Calculated properties

At the r²SCAN level, cubic Y2O3 (at 300 K) shows a 50% thermal conductivity accumulation frequency of 60 1/cm and a 90% thermal conductivity accumulation frequency of 142 1/cm.
At the r2SCAN + SOC level, Ca2CdP2 (space group Cmc2_1) shows an intrinsic carrier concentration at 900 K of 3.9e+15 cm⁻³.
At the PBEsol + SOC level, LaPdTl (space group P-62m) shows a plasma frequency along the a axis of 2.5 eV and a plasma frequency ω_p along c of 3.5 eV.
According to r²SCAN, ThCu2Si2 (space group I4/mmm) has a ρ (I ∥ a) at 300 K of 22 μΩ·cm and a ρ_c(300 K) of 33 μΩ·cm.
According to r2SCAN + SOC, Cu2SiO3 (space group Imm2) (remark: The undoped crystal's own electrons and holes change the coefficient by 10 μV/K or more up to 10¹⁸ per cm³ at 600 K and up to 10¹⁹ at 900 K, and the second set's often at heavier doping and lower temperature too. Those values, of which some even have their sign reversed, hang on the gap, and on giving electrons and holes the same relaxation time. r2SCAN usually makes a gap too narrow. HSE06 gives these bands a gap of 2.34 eV; The holes are so heavy that they may hop rather than move in bands, which the calculation assumes) has a S (undoped, τ ∝ 1/DOS, 600 K) of -765 uV/K and a S (undoped, τ ∝ 1/DOS, 900 K) of -499 uV/K.
At the r2SCAN and HSE06 level, Dy3BeCrS7 (space group P6_3) (remark: signs depend on the cell's orientation) shows an e14 coefficient of -0.05 C/m2, an e15 coefficient of 0.27 C/m2, an e31 coefficient of -0.04 C/m2 and an e33 coefficient of -0.72 C/m2.
According to HSE06 + SOC, conduction electrons in ZrTi2Ni9 (space group R-3m) has a thermopower S with 1e+18 carriers/cm³ at 600 K of 3 uV/K, a thermopower S with 1e+19 carriers/cm³ at 600 K of 3 uV/K, a thermopower S with 1e+20 carriers/cm³ at 600 K of 2 uV/K and a thermopower S with 1e+21 carriers/cm³ at 600 K of -3 uV/K.
At the HSE06 + SOC level, conduction electrons in KCu3Te2 (space group C2/m) shows a thermopower S with 1e+18 carriers/cm³ at 600 K of -489 uV/K, a thermopower S with 1e+19 carriers/cm³ at 600 K of -310 uV/K, a thermopower S with 1e+20 carriers/cm³ at 600 K of -181 uV/K and a thermopower S with 1e+21 carriers/cm³ at 600 K of -53 uV/K.